Calculated properties

4H-silicon carbide, O dopant on a C site next to a N dopant on a C site (OC–NC), 4H polytype, charge 0, spin 1/2, on the hexagonal site of C and the quasi-cubic site of C, about Cs symmetry, nucleus: C with 4 Si at 1.87 Å, 1.87 Å from the atom with the most spin, mean of 2 alike; HSE (remark: this charge is never the stable one); ¹³C isotropic hyperfine parameter a_iso: 14.4 MHz; ¹³C anisotropic hyperfine parameter b (A∥ = a + 2b): 3.13 MHz; Voronoi spin population of the atom: 0.038 electrons; local s-channel spin population (PAW-sphere projection): 0.002 electrons; atomic p spin population ρp (PAW sphere): 0.012 electrons